First-principles data

## ordered Mg0.5Hg0.5O (space group P63/mmc, #194)
hybrid DFT (HSE06) results
calculated direct gap E_g^dir: 3.46 eV
calculated band gap with SOC: 3.08 eV